1. trigonal ditantalum nitride (P-31m), K dissolved, rich limits set by the pure elements or spontaneous vacancies, ignoring other compounds: r2SCAN meta-GGA (remark: this method missed its lab check) equilibrium activation energy for diffusion by the Ta vacancy mechanism, relative to its most stable site (Ta-rich limit) 6.07 eV, equilibrium Ea for Ta-vacancy-assisted diffusion from the ground-state site, N-rich 4.53 eV
2. hexagonal tantalum disilicide (P6222), Pd dissolved, rich limits set by the pure elements or spontaneous vacancies, ignoring other compounds: RPBE on r²SCAN geometries (remark: the same calculation in r2SCAN missed its lab check; this route is in doubt) equilibrium activation energy for diffusion by the Ta vacancy mechanism, relative to its most stable site (Ta-rich limit) 9.89 eV, equilibrium Ea for Ta-vacancy-assisted diffusion from the ground-state site, Si-rich 6.62 eV